{"formula": "monoclinic BiAl2BO6", "sg": "C2/c", "xc": "r²SCAN", "volume [Å³ per atom]": 12}
{"formula": "rhombohedral Mg-Zn-Ga compound Mg4ZnGa2", "sg": "R-3m", "xc": "r²SCAN", "volume [Å³ per atom]": 20}
{"formula": "Mg2IrAl3", "sg": "R-3m", "xc": "r²SCAN", "width of hyperbolic range [eV]": 0.00, "mean interband ε2 from 800 to 2500 nm": 32}
{"formula": "Y2Pt8P", "sg": "Amm2", "xc": "r²SCAN", "shear modulus [GPa]": 62.0, "Young's modulus [GPa]": 167, "Poisson ratio": 0.34, "density [g/cm³]": 14.9, "hydrostatic bulk modulus [GPa]": 177, "universal anisotropy index": 0.35}
{"formula": "monoclinic AmTiO3Cl", "sg": "C2/m", "xc": "r²SCAN", "nearest neighbours (Ti–O) [Å]": 1.85, "nearest neighbours (Am–O) [Å]": 2.23, "nearest neighbours (Am–Cl) [Å]": 2.95}
{"formula": "Cs3GaU3S8", "sg": "R-3m", "xc": "HSE", "calculated least direct gap [eV]": 1.37}
{"formula": "spinel Y2ZnS4", "xc": "r²SCAN shifted to the HSE06 gap", "direct absorption at 589 nm [per μm]": 0.49, "efficiency of an ideal solar cell 0.5 μm thick by direct absorption [%]": 11.8}
{"formula": "Sr2PtAgIn4", "sg": "Amm2", "xc": "r²SCAN", "states at the Fermi level per eV per atom of its element (Sr 4d)": 0.35, "states at the Fermi level per eV per atom of its element (Pt 5d)": 0.18, "states at the Fermi level per eV per atom of its element (Ag 4d)": 0.043, "states at the Fermi level per eV per atom of its element (In 5s)": 0.068, "states at the Fermi level per eV per atom of its element (In 5p)": 0.40}
{"formula": "tetragonal Ni-Pd-Bi compound NiPd12Bi3", "sg": "P4/mmm", "xc": "r²SCAN", "states at the Fermi level per eV per atom of its element (Ni 3d)": 3.04, "states at the Fermi level per eV per atom of its element (Pd 4d)": 0.24, "states at the Fermi level per eV per atom of its element (Bi 6s)": 0.029, "states at the Fermi level per eV per atom of its element (Bi 6p)": 0.22}
{"formula": "orthorhombic CuAs4S3Cl", "sg": "Pbcm", "xc": "r²SCAN+rVV10", "bulk modulus [GPa]": 17}
{"formula": "rhombohedral Ca-Mg-Cu compound Ca2MgCu3", "sg": "R-3m", "xc": "r²SCAN", "elastic constant (C11) [GPa]": 88.8, "elastic constant (C12) [GPa]": 33.4, "elastic constant (C13) [GPa]": 37.2, "elastic constant (C33) [GPa]": 93.8, "elastic constant (C44) [GPa]": 22.0, "elastic constant (C14) [GPa]": 3.8}
{"formula": "Y4Pd2Ga5", "sg": "P2/m", "xc": "r²SCAN", "elastic constant (C46) [GPa]": 1.1}